Calculated properties

r2SCAN meta-GGA run on KLu2CuS4 (space group Cmcm) finished: volume = 21.6 Å³/atom
r2SCAN meta-GGA run on NiRuS4 (space group P21/c) finished: volume = 15.1 Å³/atom